PET-MAD-S 1.6 (machine-learned potential) gives Na2CaBe2F8 (R-3m) a volume per atom of 10.9 Å³/atom. hybrid DFT (HSE06) predicts that BaCa2InO4F (I4/mcm) has a volume per atom of 14.8 Å³/atom.